Calculated properties

1. (100) tetragonal Ga₄NPAs₂ surface (I4̄2m), d_slab = 13.3 Å: HISS theoretical band gap 0.69 eV
2. (0001) trigonal In₃Co₂ surface (P3̄m1), d_slab = 10.5 Å: PBEsol+DMFT theoretical band gap 0.00 eV
3. orthorhombic SnCsF₃ (Pnma): DFT-PBEsol (remark: doubtful: this method may have relaxed the cell to another structure than the given one) theoretical band gap 3.58 eV
4. BaCuSF, (100) film, about 8 Å thick, with Cl for the outermost F: DFT-PBEsol theoretical band gap 1.59 eV
5. rhombohedral PbSnFeLiO₆ (R3): hybrid DFT (HSE06) (remark: doubtful: the run may have ended in a false, metastable or unconverged electronic or spin state) theoretical band gap 0.00 eV
6. (100) tetragonal Sc₂YN₃ surface (P4/nmm), d_slab = 8.2 Å: DFT-PBEsol (remark: doubtful: the gap is so narrow that the bands may be crossed or inverted) theoretical band gap 0.02 eV
7. (101) Ruddlesden-Popper Fe₂Sr₃O₆ surface, d_slab = 3.7 Å: r2SCAN+rVV10 (remark: not the ground state) theoretical band gap 1.68 eV
8. monoclinic Sn₂InAu₈ (C2/m): hybrid DFT (HSE06) theoretical band gap 0.00 eV